| Compound | System | Method | Remark | Dopant segregation energy relative to the middle of the slab (negative = favorable) [eV per Gd] |
|---|---|---|---|---|
| slab model of the monoclinic Hf0.5Zr0.5O2 (111) surface (P21/c, free-standing, 6 cation layers) | alternating Hf and Zr planes, bare slab, 2 Gd replacing Hf plus 1 O vacancy per 49 Å² in-plane cell, dopants in the topmost cation layer | one-shot HSE06 on r2SCAN+rVV10 orbitals and geometries | the same calculation in r2SCAN+rVV10 missed its lab check | -1.027 |
| freestanding ZrO2 membrane with (001) faces and 6 cation layers, derived from the polar oIII polymorph (Pca2_1) | P ∥ c, 1×2 supercell of area 53 Å², 2 OH⁻/H⁺ adsorbate pairs on the +/− polar faces, 2 Gd on Zr sites plus 1 V_O, dopants in the first cation layer at the + face | LDA on r2SCAN+rVV10 geometries | the same calculation in r2SCAN+rVV10 missed its lab check; includes a lasting rearrangement of the host; the doped film is only metastable with the dopants in the middle; includes a rearrangement of a face with the dopants in the middle | -0.152 |
| a free-standing (-111) film of 6 cation layers cut from monoclinic (P21/c) HfO2 | bare, doped with 2 Gd for Hf and 1 O vacancy per 44 Å² cell, dopants in the second cation layer | one-shot HSE06 on r2SCAN+rVV10 orbitals and geometries | the same calculation in r2SCAN+rVV10 missed its lab check; includes a move of the O vacancy to the surface | -0.479 |